Computed values

With r2SCAN meta-GGA, we obtain for Ti3CuO (Cmcm) an elongation of the Wulff polyhedron of 1.07, a flatness of the crystal's equilibrium form of 1.05, a percentage area of the main crystallographic form in the equilibrium habit of 33 %, a weighted surface energy of the Wulff shape of 2.05 J m-2, a ΔE_f (5 nm particle) of -1.037 eV per atom and a Wulff shape sphericity Ψ of 0.95.
Calculations on PdSiSe (Pca2₁) with r2SCAN+rVV10 yield a bulk modulus of 121 GPa.